DFT results

Q: What does one-shot HSE06 on r2SCAN+rVV10 orbitals and geometries give for a freestanding Hf0.5Zr0.5O2 membrane with (001) faces and 6 cation layers, derived from the polar oIII polymorph (Pca2_1) (polar axis c, Hf and Zr in alternate planes, with 2 × (O replaced by NH) on each face per 26 Å² cell, faces named by its polarization as cut) (remark: not checked against measurements)?
A: The E_rel of the parent crystal (reference: bulk monoclinic P21/c) is 66.7 meV per cation.

Q: What does harmonic transition-state theory on rev-vdW-DF2 give for the elementary step AlHF* + * → AlF* + H* on Ru(0001) (remark: this method missed its lab check on barriers)?
A: The common logarithm of the rate constant of the back reaction in s⁻¹ per site, at 300 °C and unit coverages is 12.3.

Q: What does ωB97X-D3(BJ) give for the insertion Al(CH3)3(g) + SiF2(g) → Al(SiF2CH3)(CH3)2(g)?
A: The length of the reacting Al–C bond in the first reactant is 1.96 Å, the Mayer bond order (MBO) of the reactive Al–C bond in the first reactant is 1.05 and the Al partial charge in the first reactant (Hirshfeld scheme) is 0.59 e.

Q: What does r2SCAN ΔSCF on HSE06 geometries give for an O atom (bonded to 3 Al at 1.79 to 1.82 Å; 2.4 Å from the defect's centre; 5.0 Å into the amorphous Al2O3 from the interface) at an O vacancy (charge +2; 4.2 Å into the amorphous Al2O3 from the interface) in a stack of a-Al2O3 on a-In3GaZn2O8 (remark: atoms' shifts narrowly missed their lab check; one small model of the interface; includes a wider rearrangement of the stack)?
A: The change in the same atom's O 1s binding energy on introducing the defect is 0.84 eV.

Q: What does PBEsol ΔSCF on r2SCAN+rVV10 geometries give for an F atom (in F3W; bonded to W) of the adsorbed product of the step WF4* → WF3* + F* (earlier: WF6 dissociates at its bond to F, then the fragment gives F to the face) on bare (110)-oriented molybdenum surface (coverage 0.89 × 10¹⁴ cm⁻²) (remark: not checked against measurements; the product may have lower forms)?
A: The F 1s XPS chemical shift referenced to F bonded to W in the free WF6 molecule after addition of the adsorbate-free surface's work function is -5.08 eV.

Task: estimate the PBEsol result for wurtzite AlN alloyed with Zn and Ti at 25% and 25% of the cation sites, respectively (unstressed single-domain crystal, disorder represented by a single Al24Zn12Ti12N48 quasirandom cell) (remark: the same calculation in r2SCAN+rVV10 missed its lab check).
Answer: d33 piezoelectric coefficient 11.2 pm/V, d31 piezoelectric coefficient -4.5 pm/V, d15 piezoelectric coefficient -2.9 pm/V and d33,f with in-plane substrate clamping, along c 6.71 pm/V

Task: estimate the transition-state theory on optB88-vdW//r2SCAN+rVV10 result for the reaction BuPO3H2 → C4H10O3P* + H* (by C-H scission; BuPO3H2 = butylphosphonic acid) on bare Pt(111) (1.07 nm² cell, gas at 10 Pa) (remark: r2SCAN+rVV10 missed its lab check on sticking probabilities; its electronic state is in doubt; with estimated vibrations).
Answer: log10(k/s⁻¹) from the adsorbed state at 250 °C 2.9

Task: estimate the r2SCAN result for an O atom (neighbours Zn at 1.91 Å (which has 3 O), Zn at 1.96 Å (5 O), In at 2.08 Å (4 O); 2.77 Å from the defect) at an O vacancy (charge 0; the missing O was bonded to 1 In, 1 Ga and 2 Zn; nearest metals Ga at 1.7 Å, Zn at 1.7 Å, Zn at 1.9 Å, In at 2.8 Å and Ga at 3.5 Å) in amorphous mixed oxide of indium, gallium and zinc in the atomic proportions 1:3:6 (remark: not checked against measurements; a learned potential made the glass; with the core hole its sign may differ).
Answer: O 1s BE shift (initial state only) vs. mean O BE of the defect-free film -0.42 eV and change in the atom's initial-state O 1s binding energy on introducing the defect 0.26 eV

Task: estimate the DD-PBE0 on r2SCAN+rVV10 geometries result for NaTaO3 perovskite ((001) epitaxial film at a biaxial misfit strain of +1%, P21/m phase) (remark: not checked against measurements).
Answer: calculated band gap 4.3 eV

Task: estimate the rev-vdW-DF2 result for the reaction TiBr4* + H* → TiBr3* + HBr* on Si/Ti-terminated C54-TiSi2(131) (axes a < b < c) (remark: this method missed its lab check; probably too high; only an estimate, as no saddle converged).
Answer: activation energy relative to the separately adsorbed reactants 1.33 eV

Task: estimate the r2SCAN+rVV10//rev-vdW-DF2 result for Si2Cl6 adsorbed on Si-terminated HfSi(210) (axes b < c < a) (remark: the same calculation in rev-vdW-DF2 missed its lab check on binding energies; a pose with a barely broken bond is lower; some starts fell apart, so it may be short-lived).
Answer: Gibbs adsorption energy within the harmonic approximation at 200 °C and 10 Pa -0.12 eV, Gibbs adsorption energy within the harmonic approximation at 300 °C and 10 Pa 0.15 eV and Gibbs adsorption energy within the harmonic approximation at 400 °C and 10 Pa 0.42 eV

Q: What does DD-PBE0 on HSE06 geometries give for the N interstitial (N(i)) in corundum (Al2O3) (charge +1, spin 1, about C1 symmetry, nucleus: Al with 5 O at 1.78 to 2.00 Å and 1 N at 1.90 Å, 1.9 Å from the atom with the most spin) (remark: a lower, rearranged state exists; the ground state is unsure; the sign means little, as η is near 1)?
A: The quadrupole coupling constant CQ(²⁷Al) is -6.23 MHz.

Q: What does B2GP-PLYP-D3(BJ)//ωB97X-D3(BJ) give for the gas-phase dissociative electron attachment e⁻ + GaCl(OEt) → Ga(OEt) + Cl⁻ (remark: not checked against measurements)?
A: The thermochemical threshold Eth(0 K) is -1.37 eV.

Task: estimate the LDA result for antiparallel bilayer HfS2 sliding from AbC AcB to AbC BaC stacking (bottom-up stacking notation, uppercase anions) (remark: not checked against measurements).
Answer: in-plane lattice constant held at the single-layer value 3.564 Å, Δ(V_vac,top − V_vac,bottom) -140.7 mV, switchable 2D polarization (half the absolute change in out-of-plane dipole moment per unit area) 0.623 pC/m, energy barrier for interlayer sliding 10.53 meV per unit cell, sliding energy barrier per unit area 0.957 meV Å⁻² and interlayer shear strength 236 MPa

Q: What does LAK on r2SCAN geometries give for an O atom (bonded to 4 In at 2.17 to 2.35 Å) in amorphous ternary oxide containing indium and gallium in a mole ratio of 3 to 1 (defect-free, melt-quenched sample 3) (remark: such values missed their lab check; a learned potential made the glass)?
A: The C_Q (e²qQ/h) of ¹⁷O is 2.19 MHz.

Task: estimate the rev-vdW-DF2//r2SCAN+rVV10 result for the reaction O-H* + Ru(EtCp)2 → O-Ru(EtCp)* + EtCpH (Ru(EtCp)2 = bis(ethylcyclopentadienyl)ruthenium) at a full inhibitor layer of (tert-butyl)(dimethylamino)dimethylsilane (bound by SiMe2(tBu)(NMe2) + H* → SiC6H15* + C2H7N; 0.7 per nm²) on methylated a-SiO2 (SiOCH model) with 2.8 Si-CH3 and 1.4 OH per nm² (1.45 nm² supercell) (remark: not checked against measurements; one patch of a glass that a learned potential made; the slab may have a lower form).
Answer: transition-state level, with the zero of energy at the separated reactants 1.85 eV, activation barrier relative to the adsorbed state 2.60 eV, ΔE‡ shift of the TS level by the inhibitor (inhibited − uninhibited, best site on each) 0.64 eV, final-state energy with products adsorbed, relative to reactants at infinite separation 1.04 eV and ΔE, separated reactants → separated products 2.48 eV

Task: estimate the ωB97M-V with measured sublimation enthalpies and rev-vdW-DF2's formation energy of the solid result for the reaction 3 Mo(CO)6(g) + 2 SiH2I2(g) → Mo3Si(s) + SiI4(g) + 18 CO(g) + 2 H2(g) (remark: this method missed its lab check).
Answer: ΔH(298 K) of reaction 5.13 eV

Q: What does r2SCAN+rVV10 give for the reaction N-SiH2I* + NH2 → N-SiHI* + NH3 (hydrogen abstraction by a radical; following N-H* + SiH2I2 → N-SiH2I* + HI; the grafted Si is bonded to one NH of the surface) on β-Si3N4(0001) surface with 6.0 NH2/nm² and 6.0 NH/nm² (1.50 nm² supercell)?
A: The vibrational zero-point contribution to the energy barrier from the adsorbed state is 0.00 eV, the ΔE_ZPE of the TS, referenced to infinitely separated reactants is 0.04 eV and the vibrational zero-point energy of the separated products relative to the separated reactants is 0.16 eV.

Q: What does r2SCAN molecular dynamics give for one impact of a neutral 50 eV Ar atom on adsorbate-free monoclinic HfO2(-111) (incident along the normal, aimed at a point 0.1 Å from the highest atom, which is O, on a line that passes 0.10 Å from O at the top and 1.82 Å from Hf 0.9 Å below the top, slab at 0 K, depths below the host's highest atom, negative above it) (remark: one trajectory, not a mean)?
A: The r(projectile–nearest atom) at t = 30.8 fs is 2.15 Å, the r(projectile–nearest atom) at t = 61.9 fs is 2.54 Å, the r(projectile–nearest atom) at t = 90.6 fs is 2.83 Å, the r(projectile–nearest atom) at t = 115.9 fs is 3.23 Å, the r(projectile–nearest atom) at t = 163.7 fs is 3.94 Å and the r(projectile–nearest atom) at t = 189.3 fs is 4.08 Å.

Q: What does r2SCAN+rVV10 give for wurtzite Al0.67Sc0.33N alloyed with Ca and Si at 4.17% and 4.17% of the cation sites, respectively (unstressed single-domain crystal, disorder represented by a single Al28Sc16Si2Ca2N48 quasirandom cell) (remark: not checked against measurements)?
A: The piezoelectric tensor component e33 is 2.37 C/m2, the piezoelectric tensor component e31 is -0.66 C/m2, the piezoelectric tensor component e15 is -0.29 C/m2 and the effective piezoelectric stress coefficient e31,f of a clamped film is -2.17 C/m2.

Q: What does harmonic transition-state theory on optB88-vdW//rev-vdW-DF2 give for the reaction cyclo[CCCCHCHCH]* → CCHCHCHCC* on Si-terminated tetragonal WSi2(112) (remark: the same calculation in rev-vdW-DF2 missed its lab check on barriers; the barrier may be too low, as DFT didn't follow the whole path)?
A: The log₁₀ of the forward rate constant kf (s⁻¹) at 200 °C is -16.9, the log₁₀ of the forward rate constant kf (s⁻¹) at 300 °C is -11.5, the log₁₀ of the forward rate constant kf (s⁻¹) at 400 °C is -7.8 and the log10 of the reverse rate constant in s⁻¹ at 300 °C is -4.0.

Task: estimate the PBEsol result for rutile TiO2 with 2 Al_Ti and 1 V_O per 8-f.u. cell (lowest-energy arrangement identified, coherent (110) epitaxial film on RuO2, Cm, a ≤ b in the ideal rutile setting, single-domain constant-strain response at 0 K) (remark: the same calculation in r2SCAN+rVV10 missed its lab check; the cell is polar, so this may be a frozen ferroelectric's response; undoped rutile TiO2 comes out much too soft).
Answer: isotropic average of the static dielectric tensor 42.9, total (electronic + ionic) out-of-plane dielectric constant 30.3, static relative permittivity along the a axis 31.7, b-axis static dielectric constant 31.7 and zero-frequency relative permittivity for E ∥ c 65.5

Task: estimate the PBEsol result for rutile TiO2 with 1 Be for Ti and 1 W for Ti in 8 formula units (lowest arrangement found, stress-free, space group P1, the ideal rutile cell's axes a ≤ b) (remark: not checked against measurements; the rutile cell is partly reconstructed).
Answer: unit cell parameter a 4.603 Å, b-axis length 4.689 Å, c-axis lattice constant 2.922 Å, formula-unit volume 31.54 Å^3 and largest cell-angle deviation Δθ_max from 90° 0.6 deg

Q: What does r2SCAN give for an additional bismuth atom in the amorphous WN matrix (initially placed in the largest voids and relaxed, averaged over sites) (remark: this method missed its lab check; a learned potential made the glass; some hops end in hardly any well; other atoms move most in some hops; the glass settled further at some sites; single hops understate the barrier to diffusion)?
A: The migration barrier of the lowest-energy single hop, relative to its starting site is 2.65 eV and the solution energy at the saddle point of the lowest-barrier hop, relative to bulk Bi is 4.82 eV.